| compound | space group | system | method | result | observed |
|---|---|---|---|---|---|
| La2ZnSb4 | P-4m2, #115 | - | the bands' velocities (r2SCAN, with PBEsol's spin-orbit correction) | unscreened free-carrier plasma energy (r2SCAN meta-GGA, any SOC correction included) 4.25 eV | - |
| Ti3CN2 | Immm, #71 | - | r²SCAN | r2SCAN electron-phonon resistivity at 300 K in the lowest-resistivity direction, including any SOC correction 13.58 uOhm cm | - |
| ZnS | R3m, #160 | (11-23) facet | r²SCAN | surface formation energy 0.7 J m⁻² | - |
| BiFeO | P2/c, #13 | - | r2SCAN+rVV10 | magnetization M 0.0 μB per atom | - |
| MgHgSe2 | Pmn21, #31 | - | AMSET without the carriers' screening of phonons (r2SCAN's bands fitted to HSE06's, with spin-orbit coupling) | μ_h (AMSET, 300 K) 19 cm²/Vs; peak thermoelectric power factor (PF) for holes calculated with AMSET at 300 K 4.6 μW/(cm K²); Seebeck coefficient calculated with AMSET at 300 K and a hole concentration of 10¹⁹ cm⁻³ 324 μV/K; p-type zT_max at 300 K for an assumed κ_lat 0.13; AMSET hole mobility along the second-best axis at 300 K 9 cm²/Vs; Fröhlich scattering rate for holes in the pristine material at 300 K 156.9 per ps | - |
| CuPt-ordered GaAlAs2 | R3m | temperature: 300 | Boltzmann equation in PET-MAD, on a structure that the potential relaxed and DFT didn't | mean lattice thermal conductivity κ_L at 300 K (BTE, machine learning potential) 40.06 W/m-K; lattice thermal conductivity (LTC) along the highest-LTC direction, MLFF-based BTE, 300 K 42.47 W/m-K; LTC in the most thermally resistive direction at 300 K from the phonon Boltzmann equation with MLIP force constants 35.25 W/m-K; κ_L,max/κ_L,min at 300 K (MLIP, BTE) 1.20; mean phonon thermal conductivity κ_ph at 300 K for isotopically pure material (Boltzmann transport, machine-learned force field) 40.77 W/m-K; mean relative phonon linewidth at 300 K (BTE, machine-learning potential) 0.35 % | Al0.5Ga0.5As (alloy, F-43m): thermal conductivity 11 W/(m K) (alloy) |
| FeSi-type RuSi | P213 | - | Boltzmann equation in r2SCAN | coherence fraction κ_C/(κ_P + κ_C) at 300 K from r2SCAN BTE calculations 1.00 %; ratio of κ_L in the most conductive direction to that in the least conductive at 300 K (Boltzmann transport, r²SCAN) 1.00; smallest eigenvalue of the κ_L tensor at 300 K (r2SCAN-BTE) 16.02 W/m-K; mean fractional phonon linewidth ⟨Γ/ω⟩ at T = 300 K from r²SCAN 0.7 %; direction-averaged lattice contribution to the thermal conductivity at 300 K from Boltzmann transport theory at the r2SCAN level 16.02 W/m-K | - |
| PrThPd6 | P4/mmm | - | r²SCAN | crystallographic density D_x 11.44 g cm⁻³; formation energy with respect to competing phases -9 meV atom⁻¹; D(E_F) 0.14 per eV per atom | - |
| Cu3TiTe4 | P-43m, #215 | - | r2SCAN+rVV10 | ΔH_f -0.4 eV/atom | - |
| VB | Pnma | - | r²SCAN | magnetization M 0.0 μB per atom | - |
| Ni3Sn4 | C2/m | - | linear response in r2SCAN | electron-phonon coupling constant λ 0.263 | - |
| MgGeAs2 | I-42d | - | AMSET (on HSE06's bands) | μ_e in the photodiode 2747.1 cm²/Vs; hole mobility in the photodiode 390.6 cm²/Vs | - |
| A15 V3As | Pm-3n, #223 | - | r2SCAN with the coupling to phonons | linear specific heat coefficient at the r2SCAN level 5.31 mJ/(mol K²) | - |
| TaMo7 | C2/m, #12 | - | r²SCAN | modulus of rigidity 120 GPa; tensile modulus 314 GPa | - |
| MnNi6Ge | P4/mmm, #123 | (100) facet | r²SCAN | electron work function 4.6 eV | - |
| YTlSn | Cmcm, #63 | - | r2SCAN+rVV10 | current spin polarisation (positive for majority spin) 0.00 %; square root of the Fermi-surface average of v_F² 6.79 10⁵ m/s; smallest principal value of the plasma frequency tensor 3.99 eV; resistivity–mean free path product 15.3 10⁻¹⁶ Ω m²; minimum ρλ over the transport axes 10.0 10⁻¹⁶ Ω m²; ρ × λ (worst-case axis) 21.7 10⁻¹⁶ Ω m² | - |